{"compound": "CoAg", "space_group": "R-3m, no. 166", "system": "biaxially strained by +1.6% in the (0001) plane", "method": "DFT-PBEsol", "lattice strain perpendicular to the (0001) planes [%]": -1.194}
{"compound": "Mg8SSe7", "space_group": "P3m1, no. 156", "system": "biaxially strained by -1.5% in the (0001) plane", "method": "hybrid DFT (HSE06)", "lattice strain perpendicular to the (0001) planes [%]": 1.386}
{"compound": "Na2InBiI6", "space_group": "R3, no. 146", "system": "biaxially strained by +0.5% in the (0001) plane", "method": "hybrid DFT (HSE06)", "lattice strain perpendicular to the (0001) planes [%]": -0.583}
{"compound": "HfPdSb", "space_group": "P-62m", "system": "-0.5% biaxial strain in the (0001) plane", "method": "DFT (r2SCAN)", "lattice strain perpendicular to the (0001) planes [%]": 0.653}